Simulation summary

Crystal & Symmetry & System & Theory & V/N [Å³/atom] \\
\hline
CdHgTe2 & P3m1, No. 156 & -2% uniaxial strain along [11-20] & PBEsol+D3 & 32.5 \\